Pt5GeSi3 (space group Amm2), same cell size and shape as Pt5PdSi3
functional: HSE06
computed band gap: 0.00 eV

MnRu2Al (space group R-3m)
functional: r2SCAN
net moment: 0.00 μB per atom

V2MoO8 (space group Cmm2), -2% biaxial strain in the (001) plane
functional: CHGNet 0.3.0 (machine-learned potential)
energy relative to the unstrained cell: 8.157 meV/atom
mean in-plane stress, positive in tension: -4.294 GPa

PbO2 (space group C2/m)
functional: r²SCAN+SOC
remark: doubtful: the gap is so narrow that the bands may be crossed or inverted
computed smallest direct gap: 0.196 eV